Computed values

compound  symmetry  system  theory  remark  result
Al-doped 180° (010) domain wall (Al on the Hf site) in the polar orthorhombic Pca2_1 phase of Hf0.5Zr0.5O2  -  tetragonal pattern preserved, polar layers aligned, layered cation order alternating along c, ε = -1% biaxial ⊥ polar axis, q = -1, site (0, 0, 0) in the non-polar parent cell, 53 Å² of wall per defect, O kept within its cation tetrahedron during wall motion  LDA on r²SCAN+rVV10 geometries  not checked against measurements; the wall slides freely from some places; uncorrected for its images' field, which can attract the wall  highest overall climb for the wall to pass the defect (easier direction) 0.472 eV; highest overall climb for the wall to pass the defect (harder direction) 0.473 eV
hydroxylated α-cristobalite SiO2(101) (single silanols, 4.9 OH/nm²)  -  O atom (in H5O3Si2; bonded to O and Si; accepting an H bond from O) of the adsorbed product of the step O-SiH2(SiH3)* + O3 → O-SiH(SiH3)(OOOH)* (earlier: Si3H8 binds at O-H and loses SiH3 as SiH4), surface coverage 0.61 nm⁻²  r²SCAN ΔSCF on r²SCAN+rVV10 geometries  its lab check passed, but had no case like this; the product may have lower forms  initial-state part of the O 1s shift (relative to the substrate's own line) 1.15 eV
an extra F atom in amorphous Ta75Si25  -  in one cell, at the most stable site, with nearby atoms Ta 2.09, Ta 2.17, Ta 2.21, Ta 2.22 Å away  DFT (r2SCAN)  a learned potential made the glass  vibrational frequency of F in the fixed host (lowest of three modes) 308 cm⁻¹; vibrational frequency of F in the fixed host (middle of three modes) 392 cm⁻¹; vibrational frequency of F in the fixed host (highest of three modes) 432 cm⁻¹
aqueous-phase reaction of H2O with GeH2(GeH3)-GeH3 (Ge cluster model) that breaks the Ge-Ge bond  -  direct mechanism in pure water, no adduct, 2 extra explicit H2O  ωB97M-V/SMD//B3LYP-D4  this method missed its lab check; ωB97M-V's barriers for Ge and SiGe are far above those from measured etch rates  Gibbs energy barrier at 25 °C (largest rise from the reactants or any minimum reached first) 175.5 kJ/mol; log10 of the Eyring rate per bond in s⁻¹ (25 °C, in pure water) -18.0
beta-Ga2O3  C2/m  Ir on Ga's site, charge +1, spin 1/2, on the Ga site with 6 O at a mean 2.00 Å, about Cs symmetry, nucleus: Ga with 4 O at 1.82 to 1.91 Å, 3.36 Å from the atom with the most spin  PBEsol on HSE06 geometries  the isotropic part lacks core polarization  isotropic ⁶⁹Ga hyperfine coupling a 40.4 MHz; axial ⁶⁹Ga hyperfine coupling b (A∥ = a + 2b) 3.43 MHz
gaseous CoEt(CO)4  -  name: tetracarbonyl(ethyl)cobalt  ωB97M-V//ωB97X-D3(BJ)  not checked against measurements; spin-contaminated  anion vertical detachment energy (the anion is rearranged) 2.34 eV
the reaction Co(iPr-amd)2* → Co(iPr-amd)* + iPr-amd* on Si-terminated CoSi2(111) precovered with 6.1 H per nm²  -  1.49 nm² cell, iPr-amd: N,N'-diisopropylacetamidinate  harmonic transition-state theory on optB88-vdW//rev-vdW-DF2  the same calculation in rev-vdW-DF2 missed its lab check on clean surfaces' barriers; the barrier may be far too high, as the path may not begin at the reactant's lowest pose; a lower path may have been missed; may be too fast, as any rise to the separated fragments isn't counted  log10 of the forward rate constant in s⁻¹ (200 °C) 4.1; log10 of the forward rate constant in s⁻¹ (300 °C) 5.5; log10 of the forward rate constant in s⁻¹ (400 °C) 6.4
bare α-Al2O3(0001)  -  surface Al atom (bonded to 5 O; 1.7 Å below the adsorbate-free surface's top heavy atom) beside the adsorbed product of the step WF5* → WF4* + F* (earlier: WF6 dissociates at its bond to F), coverage 0.73 per nm²  r²SCAN ΔSCF on r²SCAN+rVV10 geometries  its lab check passed, but had no case like this; its calibration, in a metal, may not carry over; the product may have lower forms  core-level Al 2p3/2 binding energy (from the vacuum level of the adsorbate-free surface, calibrated to one measured line) 79.55 eV